Compound & Case & Method & Remark & Energy to release F into an interstitial site 5.7 Å into 4H-SiC, Fermi level at the 4H-SiC conduction-band minimum [eV] \\
\hline
C dangling bond with three Si neighbors and an added F atom near the 4H-SiC(11-20)/SiO$_2$ interface & d = 0.9 Å into 4H-SiC from interface 2 & hybrid DFT (HSE06) & one site in one model; the site was built around H, so may be tight; a lower structure may be missing; the passivant doesn't stay bonded at the defect; the defect moves or rebonds away from this site; its rebonding leaves an atom further out short of a bond; its depth differs with its charge; not checked against measurements & 2.31 \\